Simulation summary

With DFT-PBEsol, we obtain for BaAgSbO4 [P-42c] a reflectance at 589 nm of 12.78 %, an index of refraction at 589 nm of 2.083, an imaginary part of the refractive index at 589 nm of 0.220, an index of refraction at 193 nm of 2.022, an imaginary part of the refractive index at 193 nm of 0.711 and a photon energy at which the absorption coefficient reaches 10 μm⁻¹ of 2.593 eV.
With DFT-r2SCAN, we obtain for tetragonal GaGeV₄ [P4/mmm] a reflectance at 589 nm of 53.46 %, an index of refraction at 589 nm of 4.059, an index of refraction at 193 nm of 1.821 and an imaginary part of the refractive index at 193 nm of 2.480.